We ran RPBE ΔSCF on r2SCAN+rVV10 geometries on a surface Pt atom (bonded to H and 9 Pt; level with the adsorbate-free surface's top heavy atom; one of 3 alike) beside the adsorbed product of the step GeH4 → GeH3* + H* on clean Pt(111) (coverage 0.94 per nm²) (remark: its lab check passed, but had no case like this; the program warned about the relaxation's electronic state; the product may have lower forms) and found that its Pt 4f7/2 core-level binding energy relative to EF (calibrated against one experimental peak) is 70.84 eV and its binding energy offset of the platinum 4f7/2 photoemission peak from the substrate's own peak is -0.23 eV.